Calculations on α-FeP4 (for T = 300 K) with r²SCAN yield a lattice thermal conductivity (a) of 38 W/(m K), a lattice thermal conductivity (b) of 30 W/(m K) and a lattice thermal conductivity (c) of 36 W/(m K). With r2SCAN+U, we obtain for CoP2O6 (space group C2/c) (for T = 600 K) a lattice thermal conductivity (a) of 1.9 W/(m K), a lattice thermal conductivity (b) of 1.8 W/(m K) and a lattice thermal conductivity (c) of 4.8 W/(m K). Calculations on SnEuF7 (space group P21) (for T = 300 K) with r²SCAN yield a lattice thermal conductivity (a) of 0.88 W/(m K), a lattice thermal conductivity (b) of 1.1 W/(m K) and a lattice thermal conductivity (c) of 0.83 W/(m K). With r²SCAN, we obtain for ε-VO(PO4) (space group Cc) (at 600 K) a lattice thermal conductivity of 2.9 W/(m K), an isotopically pure lattice thermal conductivity of 2.9 W/(m K), a lattice thermal conductivity in 100 nm grains of 2.5 W/(m K), a lattice thermal diffusivity of 0.95 mm²/s, an isochoric heat capacity of 3.05 MJ/(m³ K) and a heat capacity weighted anharmonic linewidth percent of frequency of 3.6.